{"formula": "hexagonal Ba2AgAuAs2", "sg": "P-6m2", "xc": "PET-OMat-S (machine-learned potential)", "C44 [GPa]": 23.59, "Poisson's ratio (Voigt–Reuss–Hill average)": 0.257, "longitudinal sound speed in the polycrystalline material [km/s]": 3.485, "isotropic aggregate VS [km/s]": 1.992, "elastic Debye temperature θD [K]": 215.9}
{"formula": "BaPdSn2", "sg": "R-3m", "xc": "MACE-MPA-0 (machine-learned potential)", "C44 [GPa]": 24.56, "Poisson's ratio (Voigt–Reuss–Hill average)": 0.296, "longitudinal sound speed in the polycrystalline material [km/s]": 3.102, "isotropic aggregate VS [km/s]": 1.669, "elastic Debye temperature θD [K]": 180.5}
{"formula": "AgCu2AsS4", "sg": "I-42m", "xc": "MACE-MPA-0 (machine-learned potential)", "C44 [GPa]": 21.68, "Poisson's ratio (Voigt–Reuss–Hill average)": 0.354, "longitudinal sound speed in the polycrystalline material [km/s]": 4.179, "isotropic aggregate VS [km/s]": 1.987, "elastic Debye temperature θD [K]": 245.5}
{"formula": "NaLiSn2F6", "sg": "R3", "xc": "PET-MAD-S 1.6 (machine-learned potential)", "C44 [GPa]": 7.16, "Poisson's ratio (Voigt–Reuss–Hill average)": 0.310, "longitudinal sound speed in the polycrystalline material [km/s]": 2.767, "isotropic aggregate VS [km/s]": 1.453, "elastic Debye temperature θD [K]": 194.5}
{"formula": "Ir2Zn3", "sg": "P-3m1", "xc": "DFT-HSE06", "C44 [GPa]": 39.89, "Poisson's ratio (Voigt–Reuss–Hill average)": 0.330, "longitudinal sound speed in the polycrystalline material [km/s]": 4.334, "isotropic aggregate VS [km/s]": 2.183, "elastic Debye temperature θD [K]": 290.6}
{"formula": "NbMo3", "sg": "Fm-3m", "xc": "DFT-HSE06", "C44 [GPa]": 88.08, "Poisson's ratio (Voigt–Reuss–Hill average)": 0.310, "longitudinal sound speed in the polycrystalline material [km/s]": 6.474, "isotropic aggregate VS [km/s]": 3.395, "elastic Debye temperature θD [K]": 449.9}
{"formula": "WAu5", "sg": "R32", "xc": "EAM (force field)", "C44 [GPa]": 24.08, "Poisson's ratio (Voigt–Reuss–Hill average)": 0.415, "longitudinal sound speed in the polycrystalline material [km/s]": 3.311, "isotropic aggregate VS [km/s]": 1.261, "elastic Debye temperature θD [K]": 164.6}
{"formula": "rhombohedral Pd3SnSe5", "sg": "R3", "xc": "MACE-MPA-0 (machine-learned potential)", "C44 [GPa]": 20.10, "Poisson's ratio (Voigt–Reuss–Hill average)": 0.343, "longitudinal sound speed in the polycrystalline material [km/s]": 3.368, "isotropic aggregate VS [km/s]": 1.646, "elastic Debye temperature θD [K]": 200.4}
{"formula": "tetragonal Hf4PtAg", "sg": "P4/mmm", "xc": "MACE-MPA-0 (machine-learned potential)", "C44 [GPa]": 84.47, "Poisson's ratio (Voigt–Reuss–Hill average)": 0.329, "longitudinal sound speed in the polycrystalline material [km/s]": 3.876, "isotropic aggregate VS [km/s]": 1.958, "elastic Debye temperature θD [K]": 240.9}
{"formula": "BaSrGa4O8", "sg": "P-31m", "xc": "MACE-MPA-0 (machine-learned potential)", "C44 [GPa]": 37.58, "Poisson's ratio (Voigt–Reuss–Hill average)": 0.320, "longitudinal sound speed in the polycrystalline material [km/s]": 5.218, "isotropic aggregate VS [km/s]": 2.686, "elastic Debye temperature θD [K]": 361.8}
{"formula": "trigonal Pb2Sn4Se5Te", "sg": "P3m1", "xc": "MACE-MPA-0 (machine-learned potential)", "C44 [GPa]": 29.18, "Poisson's ratio (Voigt–Reuss–Hill average)": 0.301, "longitudinal sound speed in the polycrystalline material [km/s]": 3.178, "isotropic aggregate VS [km/s]": 1.695, "elastic Debye temperature θD [K]": 182.8}
{"formula": "hexagonal ScPd2Zn3", "sg": "P6/mmm", "xc": "PET-MAD-S 1.6 (machine-learned potential)", "C44 [GPa]": 45.74, "Poisson's ratio (Voigt–Reuss–Hill average)": 0.313, "longitudinal sound speed in the polycrystalline material [km/s]": 4.631, "isotropic aggregate VS [km/s]": 2.416, "elastic Debye temperature θD [K]": 319.5}
{"formula": "tetragonal LiCuGa2Se4", "sg": "I-4", "xc": "PET-MAD-S 1.6 (machine-learned potential)", "C44 [GPa]": 32.05, "Poisson's ratio (Voigt–Reuss–Hill average)": 0.296, "longitudinal sound speed in the polycrystalline material [km/s]": 4.112, "isotropic aggregate VS [km/s]": 2.215, "elastic Debye temperature θD [K]": 260.7}
{"formula": "trigonal Y3AsTe2", "sg": "P-3m1", "xc": "PET-OMat-S (machine-learned potential)", "C44 [GPa]": 49.66, "Poisson's ratio (Voigt–Reuss–Hill average)": 0.294, "longitudinal sound speed in the polycrystalline material [km/s]": 4.211, "isotropic aggregate VS [km/s]": 2.275, "elastic Debye temperature θD [K]": 249.6}
{"formula": "hexagonal TaNiAs", "sg": "P6_3/mmc", "xc": "PET-OMat-S (machine-learned potential)", "C44 [GPa]": 70.13, "Poisson's ratio (Voigt–Reuss–Hill average)": 0.372, "longitudinal sound speed in the polycrystalline material [km/s]": 4.650, "isotropic aggregate VS [km/s]": 2.099, "elastic Debye temperature θD [K]": 287.0}
{"formula": "rhombohedral NaLaTe2", "sg": "R-3m", "xc": "PET-OMat-S (machine-learned potential)", "C44 [GPa]": 13.03, "Poisson's ratio (Voigt–Reuss–Hill average)": 0.266, "longitudinal sound speed in the polycrystalline material [km/s]": 3.042, "isotropic aggregate VS [km/s]": 1.719, "elastic Debye temperature θD [K]": 173.7}